Computed values

Formula, Symmetry, Method, Result
Hf2MoSn, "P4/mmm, No. 123", r2SCAN, electronic density of states N(EF) with SO coupling 0.39 per eV per atom
V5W2Cr, "I4/mmm, No. 139", r2SCAN, electronic density of states N(EF) with SO coupling 1.08 per eV per atom; cohesive energy Ec including the spin-orbit interaction 5.23 eV per atom
La2MgPtO6, "R-3, No. 148", r2SCAN, m*_DOS (electrons) 3.7 m₀; electron effective density of states (Nc) at 300 K 1.8e+20 per cm³; energy separation to the next conduction band 0.54 eV; mh* 2.3 m₀; hole density-of-states effective mass 4.7 m₀; 300 K effective density of valence-band states NV 2.6e+20 per cm³
Ba2Au3ZnGe4, "P-4m2, No. 115", r2SCAN, calculated E_gap 0.00 eV
C6H2Cl2INO2, "Pnma, No. 62", r²SCAN+rVV10, avg. Bader charge (C) 0.07 e; avg. Bader charge (H) 0.13 e; avg. Bader charge (O) -0.46 e; avg. Bader charge (N) 0.41 e; avg. Bader charge (I) 0.26 e; avg. Bader charge (Cl) -0.21 e
La3Rh2Pd2Sn4, "Immm, No. 71", r2SCAN, Vzz(Rh) -1.54 ×10²¹ V/m²; (Vxx − Vyy)/Vzz at the Rh site 0.10; Vzz(Pd) 14.8 ×10²¹ V/m²; (Vxx − Vyy)/Vzz at the Pd site 0.38; unsigned quadrupole coupling constant (QCC) of Pd 237 MHz; highest NQR transition frequency for Pd 69.1 MHz
MgMn2I6, "C2/m, No. 12", r²SCAN+U+rVV10 shifted to the HSE06 gap, direct-transition absorption onset at α = 1 × 10⁴ cm⁻¹ 4.03 eV; calculated onset energy in excess of the band gap Eg 0.57 eV; direct-transition absorption onset at α = 10 × 10⁴ cm⁻¹ 4.53 eV; α at 589 nm (direct transitions only) 0.00 per μm; photovoltaic efficiency limit of a 0.5 μm film from direct optical transitions 0.1 %
AgIn2, "I41/amd, No. 141", r2SCAN, avg. Bader charge (Ag) -0.29 e; avg. Bader charge (In) 0.15 e
NbV2Al, "Fm-3m, No. 225", r2SCAN, ΔE_hull 0.0 meV per atom; cohesive energy per atom 5.18 eV per atom; ρ 5.94 g/cc
WFe5Pt6, "Cmmm, No. 65", r2SCAN, N(EF) 0.54 per eV per atom
TlPb2BrCl4, "C2/m, No. 12", r²SCAN+rVV10, effective mass of holes in the b direction 0.93 m₀; mh* (5° from a) 1.1 m₀; m* of holes at 5° from the normal to (001) 3.5 m₀
IrAs3O9, P-1, r2SCAN, ΔE_hull 77 meV per atom; cohesive energy per atom 4.26 eV per atom; ρ 4.58 g/cc; ΔEf with SOC -1.085 eV per atom